Simulation summary

r2SCAN+rVV10 on rescaled rev-vdW-DF2 geometries predicts that a substitutional Cl impurity at a lattice site 4.5 Å beneath the (111) surface of Pd (remark: the same calculation in rev-vdW-DF2 missed its lab check on pure metals) has a Cl_Pd defect formation energy with chemical potentials fixed by gas-phase HCl minus ½ H₂ for Cl and the elemental solid for Pd of 2.12 eV.
rev-vdW-DF2 predicts that substitutional F on the Si site 0.6 Å below the Ni-terminated δ-Ni₂Si(100) surface (shortest axis b, longest axis c, fluorine relaxes out of the lattice site) (remark: this method missed its lab check on pure metals; the clean slab may be magnetic) has a F_Si defect formation energy with chemical potentials fixed by gas-phase HF minus ½ H₂ for F and the elemental solid for Si of 1.87 eV.
rev-vdW-DF2 gives a substitutional N impurity at a lattice site 3.0 Å beneath the (100) surface of Mo (structural relaxation displaces nitrogen from the site) (remark: this method missed its lab check on pure metals) an E_form(N_Mo) with respect to NH₃(g) − 3/2 H₂(g) and solid Mo of 2.01 eV and an E_segr from a like site at 4.6 Å depth to this site (negative if exothermic) of -0.24 eV.
rev-vdW-DF2 predicts that the NbSi₂(10-12) slab with one N atom substituted at the Nb site 3.3 Å below its Si-terminated surface (structural relaxation displaces nitrogen from the site) (remark: this method missed its lab check on pure metals) has an E_form(N_Nb) with respect to NH₃(g) − 3/2 H₂(g) and solid Nb of 4.23 eV and an E_segr from a like site at 4.1 Å depth to this site (negative if exothermic) of -0.72 eV.
PBEsol on r2SCAN geometries gives substitutional copper on an tungsten site in a-Ta₄₀W₃₅Si₂₅ (mean value over the sites sampled) (remark: not checked against measurements; a learned potential made the glass; only 2 sites gave a value) a site-substitution energy against elemental bulk Cu and W of 0.20 eV.
RPBE on rescaled rev-vdW-DF2 geometries predicts that Ti substituting for one Mo atom at a depth of 1.7 Å in Si-terminated hexagonal MoSi₂(10-11) (remark: the same calculation in rev-vdW-DF2 missed its lab check on pure metals) has a Ti-for-Mo substitution energy vs. solid titanium and molybdenum of -0.42 eV and an E_segr from a like site at 4.6 Å depth to this site (negative if exothermic) of -0.20 eV.
BEEF-vdW on rescaled rev-vdW-DF2 geometries gives the IrSi(011) slab with one S atom substituted at the Ir site 3.5 Å below its Si-terminated surface (indices refer to a cell with b < a < c) (remark: the same calculation in rev-vdW-DF2 missed its lab check on pure metals; a whole plane shifted sideways, so it may depend on the slab's size) a substitution energy of S for Ir (S referenced to gas-phase H₂S minus H₂, Ir to solid Ir) of 2.27 eV.
BEEF-vdW on rescaled rev-vdW-DF2 geometries predicts that In in place of one Co atom 4.3 Å below the Co/Si-terminated CoSi(100) surface (remark: the same calculation in rev-vdW-DF2 missed its lab check on pure metals; the clean slab may be magnetic) has a ΔE for host + InH₃(g) → host with In replacing one Co + 3/2 H₂(g) + Co(s, ferromagnetic) of 2.38 eV.
r2SCAN+rVV10 on rescaled rev-vdW-DF2 geometries predicts that a substitutional Cl impurity at a lattice site 3.7 Å beneath the (110) surface of Cu (remark: the same calculation in rev-vdW-DF2 missed its lab check on pure metals) has a Cl_Cu defect formation energy with chemical potentials fixed by gas-phase HCl minus ½ H₂ for Cl and the elemental solid for Cu of 2.43 eV.
r2SCAN+rVV10 on rescaled rev-vdW-DF2 geometries predicts that N in place of one Ni atom 1.4 Å below the Al-terminated NiAl(100) surface (N relaxes off the site) (remark: the same calculation in rev-vdW-DF2 missed its lab check on pure metals; the clean slab may be magnetic) has a ΔE for host + NH₃(g) → host with N replacing one Ni + 3/2 H₂(g) + Ni(s, ferromagnetic) of -0.30 eV.
BEEF-vdW on rescaled rev-vdW-DF2 geometries predicts that Ag in place of one Ir atom 0.3 Å below the Al/Ir-terminated IrAl(110) surface (remark: the same calculation in rev-vdW-DF2 missed its lab check on pure metals) has an Ag-for-Ir substitution energy vs. solid silver and iridium of 0.84 eV and an E_segr from a like site at 4.4 Å depth to this site (negative if exothermic) of -1.52 eV.
r2SCAN+rVV10 on rescaled rev-vdW-DF2 geometries predicts that a single Cl-for-Si substitution 2.6 Å under the mixed Si–Ti termination of Ti₅Si₃(0001) (remark: the same calculation in rev-vdW-DF2 missed its lab check on pure metals; the slab may have a lower magnetic state) has a Cl_Si defect formation energy with chemical potentials fixed by gas-phase HCl minus ½ H₂ for Cl and the elemental solid for Si of 2.21 eV and an E_segr from a like site at 5.1 Å depth to this site (negative if exothermic) of -0.03 eV.
r2SCAN+rVV10 on rescaled rev-vdW-DF2 geometries gives the Cl_Si defect in the topmost plane of the Si-terminated (011) surface of PtSi (shortest axis b, longest axis c, chlorine relaxes out of the lattice site) (remark: the same calculation in rev-vdW-DF2 missed its lab check on pure metals; metastable, as the impurity lies lower away from the site) a Cl_Si defect formation energy with chemical potentials fixed by gas-phase HCl minus ½ H₂ for Cl and the elemental solid for Si of -0.18 eV and an E_segr from a like site at 5.1 Å depth to this site (negative if exothermic) of -3.38 eV.
RPBE on rescaled rev-vdW-DF2 geometries predicts that one arsenic atom incorporated on the scandium sublattice of Al₃Sc at 0.2 Å below the Al/Sc-terminated (111) face (structural relaxation displaces arsenic from the site) (remark: the same calculation in rev-vdW-DF2 missed its lab check on pure metals) has an E_form(As_Sc) with respect to AsH₃(g) − 3/2 H₂(g) and solid Sc of 1.25 eV and an E_segr from a like site at 4.9 Å depth to this site (negative if exothermic) of -1.21 eV.
rev-vdW-DF2 predicts that Mo in place of one Rh atom 0.7 Å below the stepped Rh(211) surface (remark: this method missed its lab check on pure metals) has a Mo-for-Rh substitution energy vs. solid molybdenum and rhodium of -0.74 eV and an E_segr from a like site at 4.5 Å depth to this site (negative if exothermic) of 0.12 eV.
RPBE on rescaled rev-vdW-DF2 geometries predicts that one silicon atom incorporated on the cobalt sublattice of CoAl at 0.2 Å below the Al/Co-terminated (110) face (remark: the same calculation in rev-vdW-DF2 missed its lab check on pure metals) has a Si_Co defect formation energy (μ_Si from solid Si, μ_Co from ferromagnetic bulk Co) of 0.23 eV and an E_segr from a like site at 4.1 Å depth to this site (negative if exothermic) of -1.84 eV.